Computed values

Q: What does LAK on r2SCAN geometries give for an In atom (bonded to 5 O; 2.48 Å from the defect) at interstitial H (charge +1; as a hydroxyl; nearest metals Zn at 2.4 Å, Zn at 2.4 Å, In at 2.5 Å, Ga at 2.6 Å and Ga at 2.9 Å) in amorphous InGaZnO4 quenched at 3 K/ps (remark: such values missed their lab check, which had only other elements; a learned potential made the glass; includes a lasting rearrangement of the glass)?
A: The quadrupole coupling C_Q of ¹¹⁵In is 228 MHz.